First-principles data

## Sc₂VAl₃ (R3̄m)
r2SCAN meta-GGA results
logarithmic derivative of the magnetic moment with respect to volume: 1.02
bulk modulus: 94.7 GPa

## Mn₂FeGaN (C2/m)
r2SCAN meta-GGA results
logarithmic derivative of the magnetic moment with respect to volume: 0.92
bulk modulus: 127 GPa

## Sc2ZrGa4 (Immm)
r2SCAN meta-GGA results
logarithmic derivative of the magnetic moment with respect to volume: -2.24
bulk modulus: 89.8 GPa

## MgFe₄Sn₆ (I4̄2m)
r2SCAN meta-GGA results
logarithmic derivative of the magnetic moment with respect to volume: 1.46
bulk modulus: 71.1 GPa

## MgCoNi (Amm2)
r2SCAN meta-GGA results
logarithmic derivative of the magnetic moment with respect to volume: 0.80
bulk modulus: 126 GPa

## ScMn4Al8 (I4/mmm)
r2SCAN meta-GGA results
logarithmic derivative of the magnetic moment with respect to volume: 1.60
bulk modulus: 98.2 GPa

## Co₃NiGa₄ (P4/mmm)
r2SCAN meta-GGA results
logarithmic derivative of the magnetic moment with respect to volume: 2.28
bulk modulus: 178 GPa

## V4InGeN2 (P-6m2)
r2SCAN meta-GGA results
logarithmic derivative of the magnetic moment with respect to volume: 3.21
bulk modulus: 142 GPa

## ZrFe₂Al₅ (Cmme)
r2SCAN meta-GGA results
logarithmic derivative of the magnetic moment with respect to volume: 1.20
bulk modulus: 117 GPa

## Ti₂FeRu (P4/mmm)
r2SCAN meta-GGA results
logarithmic derivative of the magnetic moment with respect to volume: 6.49
bulk modulus: 183 GPa

## Y₂Fe₂Rh₂IrB₄ (Fmmm)
r2SCAN meta-GGA results
logarithmic derivative of the magnetic moment with respect to volume: 11.5
bulk modulus: 206 GPa

## Hf2Mn3Ge4 (Fmmm)
r2SCAN meta-GGA results
logarithmic derivative of the magnetic moment with respect to volume: 1.50
bulk modulus: 139 GPa

## Ni₆GaGe (Fm3̄m)
r2SCAN meta-GGA results
logarithmic derivative of the magnetic moment with respect to volume: 1.43
bulk modulus: 209 GPa

## CoPd7 (I4/mmm)
r2SCAN meta-GGA results
logarithmic derivative of the magnetic moment with respect to volume: 0.10
bulk modulus: 178 GPa

## BaCrS₃ (Pnma)
r2SCAN meta-GGA results
logarithmic derivative of the magnetic moment with respect to volume: 0.45
bulk modulus: 48.4 GPa

## MnAl₂Sb₂(PO₄)₆ (R3̄)
r2SCAN+U results
logarithmic derivative of the magnetic moment with respect to volume: 0.00
bulk modulus: 87.3 GPa

## Sc₂CuSi (P2₁/m)
r2SCAN meta-GGA results
logarithmic derivative of the magnetic moment with respect to volume: 0.41
bulk modulus: 94.7 GPa

## SrLa₄Zn₅ (P4/mmm)
r2SCAN meta-GGA results
logarithmic derivative of the magnetic moment with respect to volume: 2.70
bulk modulus: 44.1 GPa

## Ca₇MgZn₂ (I4/mmm)
r2SCAN meta-GGA results
logarithmic derivative of the magnetic moment with respect to volume: -0.25
bulk modulus: 23.3 GPa

## Co₂IrPd (P4/mmm)
r2SCAN meta-GGA results
logarithmic derivative of the magnetic moment with respect to volume: 0.43
bulk modulus: 216 GPa

## MnPt₁₂Zn₃ (P4/mmm)
r2SCAN meta-GGA results
logarithmic derivative of the magnetic moment with respect to volume: 0.54
bulk modulus: 233 GPa

## MnRhO₄ (I4₁md)
r2SCAN+U results
logarithmic derivative of the magnetic moment with respect to volume: 0.99
bulk modulus: 243 GPa

## Ni2In-type FeNiGe
r2SCAN meta-GGA results
logarithmic derivative of the magnetic moment with respect to volume: 0.66
bulk modulus: 169 GPa

## LiEuGe₂ (Pnma)
r2SCAN meta-GGA results
logarithmic derivative of the magnetic moment with respect to volume: 0.05
bulk modulus: 45.2 GPa